trigonal HfMn$_2$O$_6$ (space group P$\bar{3}$1m) by r²SCAN → net moment 0.00 μB per atom
Mg11Hg4SnTe16 (space group P-4m2) by HSEsol → net moment 0.00 μB per atom
monoclinic Bi$_3$Ba$_8$AsSe$_2$ (space group C2) by HSEsol → net moment 0.00 μB per atom
monoclinic KCa$_2$Mo$_2$O$_8$(OH)·H$_2$O (space group Cm) by r²SCAN → net moment 0.00 μB per atom
orthorhombic CaSrNaSiO$_4$F (space group Ima2) by r²SCAN → net moment 0.00 μB per atom
Th4Ge3Bi (space group Pm-3m) by r2SCAN+rVV10 → net moment 0.00 μB per atom
monoclinic BiCa$_{16}$Si$_7$O$_{31}$F (space group Pm) by PBE0 → net moment 0.00 μB per atom
cubic Al$_6$Mg$_4$O$_{12}$Te (space group I$\bar{4}$3m) by HSEsol → net moment 0.00 μB per atom
tetragonal Zn$_2$Ni$_3$Lu$_6$ (space group I4/mmm) by r²SCAN → net moment 0.04 μB per atom
CeZr2N4 (space group C2/m) by r²SCAN → net moment 0.00 μB per atom
rhombohedral Li$_3$Ge (space group R$\bar{3}$m) by r²SCAN → net moment 0.00 μB per atom
CaYPt (space group Pnma) by r²SCAN → net moment 0.00 μB per atom
ScTi5N3 (space group Pmn21) by r²SCAN → net moment 0.00 μB per atom
triclinic Pd$_8$Ir$_2$Co$_5$ (space group P$\bar{1}$) by r²SCAN → net moment 0.98 μB per atom
CaY2HfSe6 (space group C2/m) by r2SCAN+rVV10 → net moment 0.00 μB per atom
monoclinic GeMoO$_4$ (space group P2$_1$/c) by r2SCAN+U → net moment 0.00 μB per atom
monoclinic CuGeAsTe (space group C2/m) by r2SCAN+rVV10 → net moment 0.00 μB per atom
triclinic ZnCu$_{16}$Y$_7$O$_{32}$ (space group P1) by HSE (remark: the magnetic order is undecided) → net moment 0.12 μB per atom
Pb4SF6 (space group R-3m) by r2SCAN+rVV10 → net moment 0.00 μB per atom
tetragonal Pt$_5$Te$_4$ (space group I4/m) by r²SCAN → net moment 0.00 μB per atom
Ca3Ga2V3O12 (space group Ia-3d) by r²SCAN (remark: the magnetic order is undecided) → net moment 0.15 μB per atom
trigonal Al$_2$Ti$_2$N (space group P$\bar{3}$m1) by r²SCAN → net moment 0.00 μB per atom
orthorhombic HfSc$_3$CsGeN$_3$ (space group Cmcm) by GGA-PBEsol → net moment 0.00 μB per atom
NiSi4B28As30 (space group Cm) by r²SCAN → net moment 0.00 μB per atom